Calculated properties

formula, symmetry, functional, number of 2p electrons per fluorine atom in filled states, occupied F 2p band centre relative to the VBM [eV]
LiTlCuF6, #15, r2SCAN+U, 5.7, -2.97